Crystal  System  Functional  Remark  Result
hydroxylated α-cristobalite SiO2(101) with 4.9 single silanols per nm²  reaction O-Co(acac)2* + H2O → O-Co(OH)(acac)* + Hacac (co-reactant's ligand exchange; following O-H* + Co(acac)3 → O-Co(acac)2* + Hacac; the grafted Co is bonded to one O and one OH of the surface), slab model with a 1.63 nm² lateral cell  r2SCAN+rVV10  not checked against measurements; a structure isn't fully relaxed  E_ads of the unreacted molecule (negative = bound) -0.91 eV; reaction energy ΔE, separated reactants → separated products 1.87 eV; energy change from the separated reactants to the separated products, at the energetically preferred site found 1.38 eV; product-complex energy relative to the separated reactants (products adsorbed, not yet desorbed) 0.07 eV; desorption energy of the gas-phase product 1.80 eV
Ge(100)-(2×1), with one H on each dimer atom  etch step (*Ge)2(*GeH)Ge(NH2) + HF(g) → (*Ge)2GeF(NH2) + *GeH2 (HF breaking the Ge-Ge dimer bond), 1.28 nm² cell  r2SCAN+rVV10  not checked against measurements  adsorption energy ΔE_ads of the unreacted species (more negative = more strongly bound) -0.79 eV; energy of the product state with respect to the non-interacting reactants -0.61 eV